phonons alone in PBEsol, at 300 K gives the Tc-Ru-Rh compound Tc6RuRh in P-6m2, #187 a 300 K mean free path of conduction electrons of 4.6 nm.

phonons alone in PBEsol, at 300 K predicts that Au4SnSb3 in Imm2 has a 300 K mean free path of conduction electrons of 6.3 nm.

phonons alone in PBEsol, at 300 K gives ScNiAsH in P4/nmm, #129 a 300 K mean free path of conduction electrons of 6.1 nm.

phonons alone in PBEsol, at 300 K predicts that the Sr-In-Sn compound SrInSn in P63mc, #186 has a 300 K mean free path of conduction electrons of 3.9 nm.

phonons alone in PBEsol, at 300 K gives the Pt-Al compound Pt2Al3 in P-3m1, #164 a 300 K mean free path of conduction electrons of 29.8 nm.

phonons alone in PBEsol, at 300 K predicts that HfSi in Cmcm has a 300 K mean free path of conduction electrons of 21.1 nm.

phonons alone in PBEsol, at 300 K gives the Ba-Ga compound BaGa4 in I4/mmm, #139 a 300 K mean free path of conduction electrons of 10.4 nm.

phonons alone in PBEsol, at 300 K gives the Sc-Rh-Pd compound Sc2RhPd in Fm-3m, #225 a 300 K mean free path of conduction electrons of 13.8 nm.

phonons alone in PBEsol, at 300 K predicts that the Nb-Ga-Al compound NbGaAl2 in I4/mmm, #139 has a 300 K mean free path of conduction electrons of 47.4 nm.

phonons alone in PBEsol, at 300 K gives the Li-Cu compound LiCu2 in I4/mmm, #139 a 300 K mean free path of conduction electrons of 22.9 nm.

phonons alone in PBEsol, at 300 K predicts that the zirconium beryllium silicide ZrBeSi in P63/mmc, #194 has a 300 K mean free path of conduction electrons of 28.6 nm.

phonons alone in r²SCAN, at 300 K gives RhPtBe2 in Fm-3m a 300 K mean free path of conduction electrons of 36.7 nm.

phonons alone in PBEsol, at 300 K predicts that the Th-Pt-Ga compound ThPtGa in P-62m, #189 has a 300 K mean free path of conduction electrons of 8.6 nm.

phonons alone in PBEsol, at 300 K gives the scandium magnesium hydride ScMgH4 in R-3m, #166 a 300 K mean free path of conduction electrons of 10.1 nm.

phonons alone in PBEsol, at 300 K gives Sc2PI2 in P-3m1, #164 a 300 K mean free path of conduction electrons of 10.8 nm.

phonons alone in PBEsol, at 300 K gives the Ta-Mo-Os compound Ta2MoOs in Fm-3m, #225 a 300 K mean free path of conduction electrons of 28.6 nm.

phonons alone in PBEsol, at 300 K predicts that Li2PdGa in F-43m has a 300 K mean free path of conduction electrons of 10.2 nm.

phonons alone in PBEsol, at 300 K predicts that the Zr-Ni-Ir compound ZrNiIr2 in P4/mmm, #123 has a 300 K mean free path of conduction electrons of 8.8 nm.

phonons alone in PBEsol, at 300 K gives CaMg2Cu2 in I4/mmm a 300 K mean free path of conduction electrons of 16.9 nm.

phonons alone in PBEsol, at 300 K gives the Mg-Pt-Al compound MgPt2Al2 in P-3m1, #164 a 300 K mean free path of conduction electrons of 14.1 nm.

phonons alone in PBEsol, at 300 K gives the Ti-Mo-Tc compound Ti2MoTc in Fm-3m, #225 a 300 K mean free path of conduction electrons of 3.7 nm.

phonons alone in PBEsol, at 300 K gives the Pa-Rh-Ga compound PaRhGa2 in Cmcm, #63 a 300 K mean free path of conduction electrons of 8.0 nm.

phonons alone in PBEsol, at 300 K predicts that the magnesium zirconium nitride MgZr3N in Pm-3m, #221 has a 300 K mean free path of conduction electrons of 6.1 nm.

phonons alone in PBEsol, at 300 K gives the Mg-Al compound MgAl2 in I4/mmm, #139 a 300 K mean free path of conduction electrons of 15.2 nm.

phonons alone in PBEsol, at 300 K gives the Zr-Ni-Pt compound ZrNiPt2 in I4/mmm, #139 a 300 K mean free path of conduction electrons of 11.3 nm.

phonons alone in PBEsol, at 300 K gives the Ca-Mg-Pt compound CaMg2Pt2 in I4/mmm, #139 a 300 K mean free path of conduction electrons of 17.2 nm.

phonons alone in PBEsol, at 300 K predicts that ZrNiAl-type LaPdSn has a 300 K mean free path of conduction electrons of 11.9 nm.

phonons alone in PBEsol, at 300 K gives the lithium palladium indium silicide LiPd4InSi in P4/mmm, #123 a 300 K mean free path of conduction electrons of 24.1 nm.

phonons alone in PBEsol, at 300 K gives TlTiTaSe4 in P3m1 a 300 K mean free path of conduction electrons of 3.8 nm.

phonons alone in PBEsol, at 300 K predicts that CsCl-type LiAg in Pm-3m, #221 has a 300 K mean free path of conduction electrons of 14.5 nm.

phonons alone in PBEsol, at 300 K gives CaRhN in P42/mmc a 300 K mean free path of conduction electrons of 10.7 nm.

phonons alone in PBEsol, at 300 K gives PtHg2 in P4/mmm a 300 K mean free path of conduction electrons of 18.0 nm.